formula & system & method & remark & max. C-Si bond length (adsorbate) [Å] & max. O-C bond length (adsorbate) [Å] & length of the Cu–O bond in the adsorbed state [Å] & max. C-F bond length (adsorbate) [Å] \\
\hline
Cu(hfac)(vtms) adsorbed on Al/Cu-terminated θ-CuAl2(101) & hfac: hexafluoroacetylacetonate, vtms: vinyltrimethylsilane, SiC5H12 & rev-vdW-DF2 & some starts fell apart, so it may be short-lived & 1.89 & 1.36 & 2.09 & 1.37 \\